Computed values

zinc blende AlN with Zn on 25% of the cation sites and Mo on 8.33% of the cation sites (stress-free, one quasi-random Al32Zn12Mo4N48 cell) was studied in HSE06 on r2SCAN+rVV10 geometries (remark: this method missed its lab check), where its calculated band gap (counting any defect levels) equals 1.42 eV.

P on O's site in α-Al2O3 [R-3c] (neutral, 1 unpaired electron) was studied in r2SCAN + T-matrix (remark: not checked against measurements; leaves out scattering by the defect's spin or reorientation), where its lowest resonant phonon-scattering frequency (sharp or broad, from the scattering phase shifts) equals 4.8 THz.